Relaxed structures from a DFT study of N on O's site next to Zn on Ga's site in Ga2O3 (C2/m)

They can include metastable forms and reference structures, such as a clean host or a free molecule. Learned potentials proposed many of the starting structures, and made any amorphous part.

A periodic cell (Ga67NO101Zn, charge -2), relaxed in DD-r2SCAN (26.5% exact exchange):
170
Lattice="-3.3153 -4.5262 -11.2031 -1.3831 -12.0698 5.6015 -10.7797 6.0349 -5.6015" pbc="T T T"
Ga -13.403 -1.502 -15.147
Ga -13.409 1.509 -15.141
O -12.94 -4.522 -13.391
O -12.957 -1.514 -13.384
O -12.974 1.474 -13.382
Ga -10.087 -3.013 -12.849
Ga -10.091 0.006 -12.847
O -9.111 -4.524 -12.561
O -9.105 -1.503 -12.56
Ga -13.284 -6.031 -12.231
Ga -13.289 -3.021 -12.232
Ga -13.304 -0.007 -12.222
O -11.414 -6.027 -11.556
O -11.414 -3.013 -11.562
O -11.413 -0.023 -11.557
O -5.35 -4.536 -11.548
O -13.456 -4.521 -10.855
O -13.453 -7.539 -10.849
O -7.383 -6.044 -10.841
O -7.376 -3.019 -10.843
O -13.465 -1.519 -10.836
Ga -11.587 -10.559 -10.161
Ga -5.51 -6.042 -10.169
Ga -5.513 -3.028 -10.164
Ga -11.573 -1.499 -10.168
Ga -11.576 1.529 -10.168
Ga -11.59 -7.535 -10.137
Ga -11.583 -4.527 -10.141
O -9.682 -7.549 -9.852
O -9.676 -4.523 -9.851
O -3.617 -6.037 -9.83
O -9.671 -1.507 -9.839
O -9.666 1.496 -9.834
Ga -8.705 -9.057 -9.557
Ga -8.684 -0.004 -9.55
Ga -8.712 -6.038 -9.549
Ga -8.697 -3.019 -9.547
O -11.94 -12.065 -9.005
O -11.899 -9.061 -9.015
O -5.843 -7.557 -9.022
O -11.884 -6.03 -9.003
O -5.863 -4.541 -9.012
O -11.888 -2.999 -9.023
O -5.845 -1.517 -9.021
O -11.904 0.007 -9.013
O -11.883 3.024 -9.016
O -8.245 -12.073 -7.8
O -8.229 -9.061 -7.801
O -8.227 -6.037 -7.798
O -8.225 -3.014 -7.792
O -8.231 0.001 -7.788
Ga -5.389 -10.573 -7.263
Ga -5.405 -7.559 -7.255
Ga -5.409 -4.54 -7.251
Ga -5.371 -1.503 -7.25
Ga -11.458 0.005 -7.251
Ga -11.46 3.026 -7.262
Ga -11.474 -9.045 -7.244
Ga -11.524 -6.032 -7.18
Ga -11.466 -3.017 -7.25
O -4.399 -12.074 -6.968
O -10.475 -10.564 -6.975
O -4.407 -9.061 -6.981
O -10.461 -7.553 -7.001
O -4.428 -6.052 -6.962
O -10.459 -4.513 -7.002
O -4.431 -3.04 -6.97
O -10.466 -1.501 -6.975
O -10.473 1.515 -6.957
O -10.481 4.53 -6.927
Ga -8.588 -13.578 -6.643
Ga -8.587 -10.565 -6.648
Ga -8.602 -7.545 -6.65
Ga -8.601 -4.529 -6.645
Ga -2.515 -3.014 -6.631
Ga -8.58 -1.509 -6.638
Ga -8.579 1.509 -6.632
O -6.714 -13.582 -5.974
O -6.717 -10.571 -5.973
O -12.785 -9.136 -5.968
O -6.735 -7.547 -5.969
O -6.735 -4.535 -5.957
O -6.715 -1.51 -5.955
O -6.713 1.517 -5.951
N -12.782 -6.036 -5.872
O -8.748 -12.077 -5.248
O -8.758 -9.066 -5.248
O -8.77 -6.037 -5.249
O -2.687 -4.583 -5.231
O -8.757 -3.005 -5.243
O -2.704 -1.701 -5.189
O -8.747 0.01 -5.243
O -8.757 3.022 -5.23
Ga -6.874 -12.075 -4.562
Ga -6.899 -9.052 -4.569
Ga -12.988 -7.479 -4.613
Ga -6.907 -6.032 -4.567
Ga -6.898 -3.014 -4.562
Ga -6.865 0.004 -4.568
Ga -6.891 3.022 -4.556
O -5.013 -15.109 -4.273
O -4.983 -12.071 -4.253
O -5.014 -9.034 -4.29
O -11.052 -7.563 -4.177
O -5.014 -6.034 -4.24
O -11.052 -4.504 -4.183
O -5.029 -3.033 -4.213
O -11.051 -1.492 -4.238
O -4.98 0 -4.223
O -11.062 1.513 -4.238
Ga -4.018 -13.601 -3.964
Ga -4.019 -10.54 -3.966
Ga -10.108 -6.033 -3.955
Ga -4.017 -4.528 -3.958
Ga -4.006 -1.528 -3.957
Ga -10.07 0.01 -3.95
Ga -10.077 -9.059 -3.939
Ga -4.023 -7.542 -3.949
Ga -10.08 -3.007 -3.941
O -7.229 -10.559 -3.421
O -7.249 -7.539 -3.418
O -7.258 -4.525 -3.412
O -7.235 -1.498 -3.409
O -7.231 1.508 -3.406
O -3.512 -13.723 -2.262
O -3.509 -10.418 -2.267
O -9.615 -9.056 -2.173
O -3.576 -7.51 -2.193
O -9.626 -6.031 -2.183
O -3.567 -4.52 -2.193
O -9.611 -3.002 -2.18
O -3.589 -1.517 -2.179
O -3.583 1.512 -2.18
Ga -6.791 -7.534 -1.655
Ga -6.794 -4.52 -1.653
Ga -6.755 -10.569 -1.649
Ga -6.781 -1.504 -1.648
O -5.808 -12.07 -1.384
O -5.812 -9.032 -1.376
O -5.808 -6.024 -1.369
O -5.805 -3.017 -1.363
O -11.86 -4.527 -1.343
Zn -3.797 -12.07 -1.119
Ga -3.894 -9.056 -1.037
Ga -9.975 -7.535 -1.037
Ga -3.902 -6.029 -1.037
Ga -9.97 -4.52 -1.038
Ga -3.903 -3.018 -1.037
Ga -3.897 -0.003 -1.047
O -2.002 -8.967 -0.376
O -8.11 -7.532 -0.352
O -2.01 -6.008 -0.368
O -8.107 -4.524 -0.354
O -2.016 -3.016 -0.367
O -4.085 -10.369 0.408
O -4.062 -7.489 0.355
O -10.145 -6.031 0.374
O -4.063 -4.518 0.354
Ga -2.207 -10.626 0.986
Ga -2.176 -7.563 1.022
Ga -2.178 -4.535 1.022
O -6.402 -9.037 1.389
O -6.374 -6.038 1.361
Ga -5.384 -10.545 1.644
Ga -5.383 -7.547 1.637
O -2.488 -9.056 2.178
O -2.514 -6.04 2.177
O -2.618 -12.069 2.269
Ga -2.067 -9.062 3.933
Ga -2.076 -12.068 3.974

A periodic cell (Ga67NO101Zn), relaxed in r2SCAN:
170
Lattice="-3.3555 -4.5596 -11.2827 -1.3864 -12.1589 5.6413 -10.8701 6.0794 -5.6413" pbc="T T T"
Ga -13.514 1.513 -15.273
O -13.051 -4.572 -13.482
O -13.058 -1.53 -13.492
O -13.075 1.505 -13.498
Ga -10.19 -3.037 -12.952
Ga -10.16 0.014 -12.95
O -9.195 -4.558 -12.662
O -9.181 -1.533 -12.673
Ga -13.405 -6.09 -12.317
Ga -13.396 -3.049 -12.326
Ga -13.403 -0.008 -12.332
O -11.519 -0.005 -11.653
O -11.518 -6.091 -11.612
O -5.387 -4.57 -11.648
O -11.517 -3.048 -11.64
O -13.58 -7.592 -10.929
O -7.447 -6.082 -10.917
O -13.56 -4.579 -10.905
O -7.441 -3.053 -10.927
O -13.568 -1.531 -10.928
Ga -11.698 1.534 -10.263
Ga -11.689 -10.62 -10.211
Ga -11.7 -7.62 -10.208
Ga -5.554 -6.083 -10.233
Ga -11.679 -4.576 -10.205
Ga -5.55 -3.045 -10.237
Ga -11.681 -1.518 -10.248
O -3.641 -6.085 -9.927
O -9.768 -4.564 -9.907
O -9.774 -1.528 -9.915
O -9.776 1.515 -9.924
O -9.787 -7.608 -9.846
Ga -8.787 -9.129 -9.606
Ga -8.785 -6.087 -9.615
Ga -8.778 -3.044 -9.625
Ga -8.781 -0.011 -9.639
O -12.054 -12.158 -9.084
O -12.046 -9.116 -9.111
O -5.907 -7.602 -9.074
O -5.906 -4.567 -9.079
O -12.036 -3.039 -9.078
O -5.901 -1.531 -9.074
O -12.031 0.01 -9.09
O -11.959 3.075 -9.07
O -11.982 -6.106 -9.007
O -8.258 -12.189 -7.858
O -8.31 -3.033 -7.851
O -8.323 0.009 -7.859
O -8.327 -9.105 -7.832
O -8.362 -6.097 -7.83
Ga -5.433 -10.651 -7.307
Zn -11.562 -9.111 -7.268
Ga -5.427 -7.611 -7.304
Ga -5.425 -4.564 -7.308
Ga -11.57 -3.036 -7.305
Ga -5.447 -1.523 -7.3
Ga -11.577 0.001 -7.315
Ga -11.564 3.042 -7.286
Ga -11.562 -6.091 -7.217
O -4.44 -12.168 -7.024
O -10.511 -10.703 -6.997
O -4.438 -9.132 -7.014
O -4.444 -6.089 -7.02
O -10.572 -4.543 -7.005
O -4.449 -3.039 -7.014
O -10.579 -1.514 -7.022
O -10.583 1.517 -7.011
O -10.563 4.559 -7.046
Ga -8.66 -13.688 -6.692
Ga -8.656 -10.666 -6.704
Ga -8.653 -4.548 -6.692
Ga -2.544 -3.055 -6.712
Ga -8.67 -1.512 -6.694
Ga -8.68 1.528 -6.709
Ga -8.631 -7.61 -6.643
N -10.616 -7.57 -6.416
O -6.768 -13.7 -5.997
O -6.758 -10.662 -6.004
O -6.758 -7.599 -5.995
O -12.976 -6.054 -5.995
O -6.757 -4.539 -6.009
O -6.784 -1.508 -5.998
O -6.804 1.545 -6.02
O -13.016 -9.119 -5.936
O -8.81 -12.193 -5.273
O -8.742 -9.178 -5.26
O -8.737 -5.999 -5.253
O -2.731 -4.585 -5.277
O -8.831 -3.024 -5.283
O -2.791 -1.483 -5.275
O -8.842 0.005 -5.287
O -8.844 3.042 -5.309
O -10.959 -7.577 -4.886
Ga -13.211 -7.619 -4.666
Ga -6.938 -12.169 -4.593
Ga -6.905 -9.131 -4.582
Ga -6.902 -6.067 -4.58
Ga -6.952 -3.034 -4.595
Ga -6.973 0.009 -4.591
Ga -6.955 3.052 -4.599
O -5.027 -15.208 -4.273
O -5.03 -12.165 -4.267
O -5.012 -9.118 -4.267
O -5.017 -6.084 -4.257
O -11.155 -4.55 -4.297
O -5.052 -3.041 -4.251
O -11.167 -1.511 -4.271
O -5.074 0.024 -4.258
O -11.163 1.52 -4.264
Ga -10.111 -9.177 -4.053
Ga -4.04 -13.687 -3.977
Ga -4.038 -10.648 -3.977
Ga -4.018 -7.6 -3.973
Ga -10.096 -6.01 -4.033
Ga -4.045 -4.553 -3.972
Ga -10.171 -3.021 -3.984
Ga -4.105 -1.503 -3.961
Ga -10.171 0.004 -3.972
Ga -10.165 3.037 -3.981
O -7.279 -10.646 -3.43
O -7.278 -7.598 -3.434
O -7.276 -4.548 -3.427
O -7.303 -1.516 -3.426
O -7.321 1.531 -3.442
O -9.77 -9.082 -2.27
O -9.758 -6.111 -2.26
O -3.605 -13.671 -2.199
O -3.591 -10.631 -2.202
O -3.562 -7.594 -2.2
O -3.567 -4.547 -2.2
O -9.701 -3.045 -2.213
O -3.577 -1.516 -2.205
O -3.556 1.506 -2.212
Ga -6.834 -10.628 -1.657
Ga -6.821 -7.589 -1.659
Ga -6.816 -4.551 -1.657
Ga -6.84 -1.516 -1.649
O -5.86 -12.151 -1.366
O -5.835 -9.112 -1.37
O -5.823 -6.073 -1.378
O -11.959 -4.562 -1.385
O -5.836 -3.028 -1.345
Ga -3.965 -12.145 -1.058
Ga -10.052 -4.563 -1.056
Ga -3.927 -9.112 -1.041
Ga -10.054 -7.596 -1.044
Ga -3.921 -6.073 -1.042
Ga -3.926 -3.035 -1.038
Ga -3.929 -0.001 -1.042
O -2.038 -9.119 -0.361
O -8.175 -7.598 -0.377
O -2.037 -6.075 -0.36
O -8.176 -4.574 -0.395
O -2.036 -3.037 -0.354
O -10.226 -6.083 0.327
O -4.108 -10.627 0.374
O -4.089 -7.599 0.359
O -4.094 -4.556 0.367
Ga -2.21 -10.642 1.036
Ga -2.206 -7.602 1.046
Ga -2.204 -4.562 1.05
O -6.435 -9.111 1.374
O -6.412 -6.089 1.364
Ga -5.447 -10.628 1.667
Ga -5.423 -7.604 1.668
O -2.436 -12.206 2.18
O -2.538 -9.132 2.201
O -2.554 -6.082 2.205
Ga -2.077 -12.163 3.982
Ga -2.086 -9.123 3.978

A periodic cell (Ga67NO101Zn, charge -1, net moment 1 μB), relaxed in r2SCAN:
170
Lattice="-3.3555 -4.5596 -11.2827 -1.3864 -12.1589 5.6413 -10.8701 6.0794 -5.6413" pbc="T T T"
Ga -13.521 1.516 -15.263
O -13.056 -4.565 -13.493
O -13.062 -1.525 -13.491
O -13.061 1.512 -13.488
Ga -10.193 -3.049 -12.947
Ga -10.193 -0.016 -12.949
O -9.192 -4.562 -12.663
O -9.201 -1.534 -12.657
Ga -13.41 -6.085 -12.334
Ga -13.424 -3.044 -12.334
Ga -13.424 -0.006 -12.33
O -11.52 -6.086 -11.644
O -5.388 -4.56 -11.644
O -11.532 -3.042 -11.648
O -11.533 -0.012 -11.645
O -13.572 -7.603 -10.931
O -7.446 -6.078 -10.927
O -13.583 -4.559 -10.933
O -7.449 -3.047 -10.916
O -13.589 -1.522 -10.928
Ga -11.691 -10.647 -10.239
Ga -11.688 -7.601 -10.226
Ga -5.557 -6.078 -10.228
Ga -11.694 -4.555 -10.241
Ga -5.545 -3.034 -10.24
Ga -11.697 -1.517 -10.242
Ga -11.697 1.519 -10.24
O -3.64 -6.083 -9.922
O -9.788 -4.553 -9.929
O -9.787 -1.522 -9.908
O -9.794 1.51 -9.903
O -9.78 -7.6 -9.825
Ga -8.771 -9.138 -9.6
Ga -8.773 -6.06 -9.602
Ga -8.79 -3.041 -9.611
Ga -8.788 -0.003 -9.626
O -12.055 -12.17 -9.082
O -12.068 -9.138 -9.09
O -5.894 -7.599 -9.076
O -12.067 -6.063 -9.091
O -5.872 -4.547 -9.089
O -12.055 -3.031 -9.084
O -5.894 -1.521 -9.075
O -12.056 0.002 -9.081
O -12.034 3.047 -9.079
O -8.195 -9.242 -7.892
O -8.195 -5.958 -7.894
O -8.318 -12.184 -7.837
O -8.316 -3.015 -7.844
O -8.321 0.006 -7.85
Ga -5.442 -13.68 -7.304
Ga -5.454 -10.644 -7.306
Ga -11.585 -9.137 -7.308
Ga -5.466 -7.602 -7.287
Ga -11.583 -6.063 -7.309
Ga -5.451 -4.56 -7.307
Ga -11.576 -3.025 -7.311
Ga -5.437 -1.52 -7.302
Ga -11.58 0.007 -7.311
Ga -11.574 3.042 -7.306
O -4.445 -12.163 -7.025
O -10.589 -10.666 -7.027
O -4.455 -9.125 -7.029
N -10.579 -7.6 -7.011
O -4.455 -6.08 -7.028
O -10.586 -4.534 -7.031
O -4.446 -3.039 -7.018
O -10.585 -1.506 -7.023
O -10.585 1.522 -7.018
O -10.578 4.56 -7.034
Zn -8.627 -7.6 -6.759
Ga -8.673 -13.683 -6.675
Ga -8.664 -10.633 -6.683
Ga -8.662 -4.566 -6.687
Ga -2.545 -3.046 -6.686
Ga -8.67 -1.514 -6.686
Ga -8.671 1.522 -6.695
O -6.771 -13.694 -5.996
O -6.753 -10.682 -5.984
O -12.93 -9.145 -5.993
O -12.926 -6.055 -5.992
O -6.752 -4.519 -5.986
O -6.771 -1.502 -5.999
O -6.778 1.524 -6.001
O -6.721 -7.601 -5.934
O -8.833 -12.193 -5.276
O -2.719 -4.566 -5.281
O -8.829 -3.008 -5.283
O -2.704 -1.517 -5.279
O -8.835 0.006 -5.285
O -8.838 3.035 -5.288
O -8.804 -9.251 -5.233
O -8.802 -5.95 -5.235
Ga -6.936 -12.156 -4.593
Ga -6.957 -9.116 -4.599
Ga -13.069 -7.6 -4.605
Ga -6.958 -6.083 -4.599
Ga -6.938 -3.041 -4.598
Ga -6.943 -0.001 -4.598
Ga -6.949 3.036 -4.598
O -11.133 -7.602 -4.354
O -5.018 -15.198 -4.27
O -5.019 -12.169 -4.259
O -11.174 -4.556 -4.262
O -5.026 -3.025 -4.256
O -11.159 -1.527 -4.274
O -5.033 0.007 -4.259
O -11.16 1.516 -4.275
O -5.035 -9.125 -4.248
O -5.038 -6.074 -4.248
Ga -4.025 -13.683 -3.973
Ga -4.042 -10.641 -3.976
Ga -10.156 -9.137 -3.999
Ga -4.055 -7.598 -3.978
Ga -10.153 -6.069 -4
Ga -4.051 -4.555 -3.974
Ga -10.165 -3.046 -3.988
Ga -4.034 -1.509 -3.973
Ga -10.173 -0.005 -3.982
Ga -10.171 3.035 -3.981
O -7.263 -10.653 -3.419
O -7.318 -7.599 -3.419
O -7.263 -4.542 -3.42
O -7.289 -1.517 -3.435
O -7.302 1.516 -3.439
O -3.568 -13.682 -2.198
O -3.578 -10.636 -2.199
O -9.724 -9.118 -2.212
O -3.578 -7.596 -2.203
O -9.719 -6.083 -2.213
O -3.575 -4.552 -2.202
O -9.701 -3.044 -2.212
O -3.57 -1.517 -2.2
O -3.574 1.516 -2.197
Ga -6.816 -10.64 -1.653
Ga -6.83 -7.597 -1.661
Ga -6.817 -4.556 -1.653
Ga -6.828 -1.522 -1.662
O -5.829 -12.162 -1.358
O -5.836 -9.114 -1.358
O -5.833 -6.081 -1.366
O -11.963 -4.56 -1.377
O -5.836 -3.033 -1.336
Ga -10.056 -7.6 -1.056
Ga -10.051 -4.562 -1.054
Ga -3.925 -12.157 -1.042
Ga -3.929 -9.113 -1.042
Ga -3.926 -6.075 -1.044
Ga -3.922 -3.036 -1.038
Ga -3.926 -0.001 -1.037
O -2.042 -9.109 -0.36
O -8.171 -7.603 -0.362
O -2.04 -6.076 -0.364
O -8.163 -4.558 -0.359
O -2.034 -3.038 -0.357
O -10.223 -6.087 0.348
O -4.099 -10.628 0.368
O -4.095 -7.595 0.367
O -4.093 -4.556 0.356
Ga -2.207 -10.639 1.047
Ga -2.2 -7.605 1.043
Ga -2.206 -4.561 1.055
O -6.428 -9.115 1.382
O -6.432 -6.086 1.36
Ga -5.431 -10.63 1.673
Ga -5.431 -7.595 1.677
O -2.547 -12.167 2.204
O -2.558 -9.122 2.206
O -2.524 -6.093 2.194
Ga -2.086 -12.157 3.977

A periodic cell (Ga67NO101Zn, charge -2), relaxed in r2SCAN:
170
Lattice="-3.3555 -4.5596 -11.2827 -1.3864 -12.1589 5.6413 -10.8701 6.0794 -5.6413" pbc="T T T"
Ga -13.526 -1.514 -15.252
Ga -13.533 1.52 -15.246
O -13.049 -4.555 -13.485
O -13.065 -1.525 -13.479
O -13.083 1.486 -13.477
Ga -10.182 -3.035 -12.942
Ga -10.186 0.005 -12.941
O -9.198 -4.558 -12.653
O -9.192 -1.515 -12.651
Ga -13.403 -6.076 -12.318
Ga -13.408 -3.044 -12.319
Ga -13.423 -0.007 -12.311
O -11.517 -6.071 -11.635
O -5.406 -4.57 -11.629
O -11.517 -3.035 -11.641
O -11.515 -0.021 -11.637
O -13.573 -7.594 -10.927
O -7.455 -6.089 -10.92
O -13.574 -4.554 -10.933
O -7.448 -3.041 -10.922
O -13.583 -1.529 -10.915
Ga -11.689 -10.637 -10.232
Ga -11.692 -7.59 -10.208
Ga -5.566 -6.086 -10.24
Ga -11.685 -4.561 -10.211
Ga -5.569 -3.05 -10.236
Ga -11.675 -1.51 -10.239
Ga -11.678 1.54 -10.24
O -9.769 -7.604 -9.921
O -3.657 -6.083 -9.898
O -9.763 -4.555 -9.919
O -9.758 -1.517 -9.907
O -9.754 1.509 -9.902
Ga -8.784 -9.123 -9.623
Ga -8.792 -6.082 -9.614
Ga -8.776 -3.04 -9.613
Ga -8.763 -0.003 -9.616
O -12.052 -12.154 -9.069
O -12.011 -9.128 -9.079
O -5.909 -7.613 -9.087
O -11.995 -6.074 -9.065
O -5.929 -4.574 -9.077
O -12 -3.021 -9.086
O -5.91 -1.528 -9.085
O -12.017 0.007 -9.078
O -11.994 3.047 -9.082
O -8.31 -12.163 -7.856
O -8.295 -9.128 -7.856
O -8.293 -6.082 -7.853
O -8.291 -3.037 -7.847
O -8.296 0.002 -7.843
Ga -5.44 -10.65 -7.317
Ga -11.571 -9.113 -7.297
Ga -5.456 -7.614 -7.309
Ga -5.461 -4.571 -7.305
Ga -11.564 -3.039 -7.303
Ga -5.421 -1.511 -7.304
Ga -11.555 0.006 -7.305
Ga -11.558 3.049 -7.317
Ga -11.626 -6.077 -7.229
O -10.552 -7.608 -7.052
O -10.55 -4.548 -7.054
O -4.442 -12.162 -7.02
O -10.565 -10.643 -7.027
O -4.45 -9.127 -7.033
O -4.471 -6.095 -7.014
O -4.474 -3.061 -7.022
O -10.556 -1.511 -7.027
O -10.563 1.526 -7.008
O -10.572 4.564 -6.978
Ga -8.663 -13.679 -6.692
Ga -8.662 -10.644 -6.696
Ga -8.678 -7.601 -6.698
Ga -8.677 -4.562 -6.694
Ga -2.545 -3.035 -6.68
Ga -8.654 -1.519 -6.687
Ga -8.653 1.521 -6.68
O -6.773 -13.683 -6.014
O -6.775 -10.649 -6.013
O -12.892 -9.199 -6.008
O -6.794 -7.603 -6.009
O -6.794 -4.568 -5.997
O -6.774 -1.52 -5.995
O -6.771 1.528 -5.991
N -12.895 -6.08 -5.913
O -8.822 -12.166 -5.288
O -8.833 -9.133 -5.288
O -8.844 -6.081 -5.289
O -2.715 -4.614 -5.272
O -8.832 -3.027 -5.283
O -8.822 0.009 -5.282
O -8.832 3.044 -5.269
O -2.733 -1.707 -5.23
Ga -6.932 -12.164 -4.594
Ga -6.958 -9.119 -4.6
Ga -13.094 -7.535 -4.646
Ga -6.965 -6.076 -4.599
Ga -6.957 -3.037 -4.594
Ga -6.923 0.004 -4.599
Ga -6.95 3.044 -4.587
O -5.057 -15.22 -4.3
O -5.025 -12.16 -4.28
O -5.058 -9.102 -4.318
O -5.058 -6.079 -4.268
O -11.142 -1.504 -4.267
O -5.024 0 -4.251
O -11.153 1.523 -4.266
O -11.143 -7.617 -4.207
O -11.143 -4.539 -4.213
O -5.073 -3.056 -4.241
Ga -4.053 -13.702 -3.986
Ga -4.054 -10.618 -3.988
Ga -10.16 -9.124 -3.965
Ga -4.059 -7.598 -3.975
Ga -10.188 -6.077 -3.98
Ga -4.053 -4.561 -3.985
Ga -10.163 -3.03 -3.967
Ga -4.042 -1.54 -3.984
Ga -10.153 0.008 -3.976
O -7.298 -10.637 -3.445
O -7.318 -7.595 -3.443
O -7.328 -4.559 -3.436
O -7.305 -1.51 -3.434
O -7.301 1.519 -3.431
O -3.531 -13.819 -2.274
O -3.528 -10.499 -2.279
O -9.684 -9.123 -2.188
O -3.597 -7.567 -2.209
O -9.694 -6.075 -2.197
O -3.588 -4.554 -2.209
O -9.68 -3.025 -2.195
O -3.61 -1.528 -2.195
O -3.604 1.523 -2.196
Ga -6.808 -10.65 -1.663
Ga -6.846 -7.592 -1.669
Ga -6.849 -4.554 -1.667
Ga -6.836 -1.516 -1.662
O -5.847 -12.159 -1.395
O -5.858 -9.1 -1.388
O -5.855 -6.069 -1.382
O -11.954 -4.56 -1.355
O -5.852 -3.04 -1.375
Zn -3.826 -12.159 -1.123
Ga -3.929 -0.003 -1.055
Ga -3.927 -9.123 -1.046
Ga -10.054 -7.591 -1.045
Ga -3.934 -6.074 -1.046
Ga -10.049 -4.553 -1.045
Ga -3.935 -3.04 -1.047
O -2.018 -9.038 -0.376
O -8.172 -7.588 -0.352
O -2.025 -6.054 -0.368
O -8.169 -4.557 -0.354
O -2.032 -3.039 -0.368
O -4.117 -10.452 0.406
O -4.093 -7.547 0.355
O -10.224 -6.075 0.374
O -4.094 -4.553 0.353
Ga -2.222 -10.703 0.993
Ga -2.191 -7.619 1.031
Ga -2.193 -4.568 1.031
O -6.45 -9.104 1.401
O -6.42 -6.082 1.373
Ga -5.422 -10.623 1.656
Ga -5.422 -7.603 1.651
O -2.512 -9.124 2.192
O -2.54 -6.085 2.192
O -2.645 -12.158 2.282
Ga -2.088 -12.157 3.997
Ga -2.078 -9.128 3.959
